InGaZnO4 (amorphous, low density, 5.24 g/cm³), In atom (bonded to 5 O; 3.60 Å from the defect) at an O vacancy holding one H (charge +1; as H on metal; the missing O was bonded to 2 In, 1 Ga and 1 Zn; nearest metals Ga at 1.8 Å, Zn at 2.0 Å, In at 2.5 Å, In at 3.1 Å and In at 3.7 Å)
functional: r²SCAN
remark: not checked against measurements; a learned potential made the glass; without the cell's charged background, about 0.2 eV higher per unit of positive charge; with the core hole its sign may differ
initial-state In 1s binding-energy shift (relative to its element's mean in the defect-free film): -0.53 eV
initial-state In 1s binding-energy shift (relative to the same atom without the defect): 0.07 eV

amorphous Ga-Zn oxide (Ga:Zn = 1:5), O vacancy (charge +1; the missing O was bonded to 1 Ga and 3 Zn; nearest metals Ga at 1.7 Å, Zn at 1.9 Å, Zn at 2.2 Å, Zn at 2.7 Å and Zn at 3.3 Å)
functional: LAK on r²SCAN geometries
remark: not checked against measurements; a learned potential made the glass; the structure isn't a minimum in HSE06; this form is never the stable one in HSE06
standard deviation of the whole ESR pattern from In, Ga and H hyperfine splittings: 18.0 mT
standard deviation of the whole ESR pattern from In, Ga and H hyperfine splittings (without the nucleus that adds most): 0.2 mT
participation ratio of the spin (as a share of a cell of about 150 atoms): 0.074

the gas-phase reaction MgCp2(NH2Me) → MgCp2 + MeNH2
functional: a collision-limit estimate on ωB97M(2)//PBE0-D3(BJ)
remark: not checked against measurements
log10 of an upper bound on the high-pressure rate constant in s⁻¹ (200 °C): 12.2
log10 of an upper bound on the high-pressure rate constant in s⁻¹ (300 °C): 13.1

clean (-111) face of HfO2 in the monoclinic phase, surface O atom (bonded to 3 Hf, and to Hf of the adsorbate; 0.5 Å below the adsorbate-free surface's top heavy atom; one of 2 alike) beside the adsorbed product of the step Hf(NEtMe)4 → Hf(NEtMe)3* + NEtMe*, coverage = 0.76/nm2
functional: r²SCAN+rVV10
remark: the product may have lower forms
shortest bond length O-Hf: 2.22 Å
longest bond length O-Hf: 2.36 Å
bond length O-Hf (to the adsorbate): 2.27 Å

tetragonal Sn2Au2Sr [#129], crystal structure from r2SCAN
functional: LAK + Boltzmann transport with a constant mean free path
remark: the same calculation in r2SCAN missed its lab check
ordinary weak-field Hall coefficient at 295 K (negative if electron-like) (field along a): 4.84 ×10⁻¹⁰ m³/C
ordinary weak-field Hall coefficient at 295 K (negative if electron-like) (field along c): -1.26 ×10⁻¹⁰ m³/C
ordinary weak-field Hall coefficient at 295 K (negative if electron-like) (averaged over directions): 2.81 ×10⁻¹⁰ m³/C

AlSb [F-43m], interstitial N
functional: r²SCAN+rVV10 with HSE06 band edges
remark: a lower state may be missing
zero phonon line (electron capture at charge 0): 0.92 eV
relaxation energy (electron capture at charge 0): 0.30 eV
mean phonon energy (electron capture at charge 0): 31 meV
classical barrier to nonradiative capture (electron capture at charge 0): 0.32 eV
emission width at 300 K (electron capture at charge 0): 0.31 eV

α-cristobalite SiO2(101) with 4.9 single Si-OH groups per nm², reaction O-SiH(NMe2)2* → O-SiH(NMeCH2)* + HNMe2 (hydrogen transfer between ligands; following O-H* + SiH(NMe2)3 → O-SiH(NMe2)2* + HNMe2; the grafted Si is bonded to one O of the surface), surface supercell of 1.63 nm²
functional: transition-state theory on RPBE//r²SCAN+rVV10
remark: not checked against measurements; a lower path may exist
log10 of the rate constant of crossing the barrier in s⁻¹ (100 °C): -20.4
log10 of the rate constant of crossing the barrier in s⁻¹ (200 °C): -13.4
log10 of the rate constant of crossing the barrier in s⁻¹ (300 °C): -8.9
log10 of the rate constant of crossing the barrier in s⁻¹ (400 °C): -5.7

polar orthorhombic (Pca21) ZrO2 with Sn on 6.25% of the cation sites, stress-free, one quasi-random Zr30Sn2O64 cell, uniform polarization reversal with the polar and spacer layers swapping roles
functional: r²SCAN+rVV10
mean travel of the anions relative to the cations: 0.558 Å
effective charge of an anion over its travel: -1.96 e

Ru2Al3 [I4/mmm], Ru on Al's site, site of multiplicity 4 and symmetry 4mm
functional: r²SCAN + dilute-defect thermodynamics
remark: not checked against measurements; uses lower magnetic states in which it wasn't relaxed
effective (Arrhenius) formation energy at 300 °C (stoichiometric crystal): 2.06 eV
effective (Arrhenius) formation energy at 300 °C (0.2 at.% excess Al): 3.90 eV
effective (Arrhenius) formation energy at 300 °C (0.2 at.% excess Ru): 0.21 eV

wurtzite Al0.75Sc0.25N containing 16.7 at.% gallium relative to total cations, film orientation (0001), biaxial strain +3%, one Al28Sc12Ga8N48 SQS, switching path: uniform, via layered hexagonal
functional: r²SCAN+rVV10
remark: not checked against measurements
switching barrier: 152.5 meV per formula unit
energy of the reversed state relative to the start, with the dopants left in place: 4.3 meV per formula unit

bare TiN(100), ordered monolayer of the thiol C10H5F17S (R-SH → RS* + ½ H2, R = 1H,1H,2H,2H-perfluorodecyl), 3.74 molecules per nm², 2 per cell
functional: r²SCAN+rVV10 on rev-vdW-DF2 geometries
remark: not checked against measurements
reaction energy per molecule (from the uncoated surface and the gas, negative if favourable): -2.10 eV
work function of the uncoated surface: 2.78 eV

gas-phase dissociative ionization e⁻ + MoCp(CO)3 → MoCp(CO)2⁺ + CO + 2 e⁻
functional: PBE0-D3(BJ)//ωB97X-D3(BJ)
remark: not checked against measurements; a ground state's spin is unsure
thermochemical threshold energy at 0 K: 9.12 eV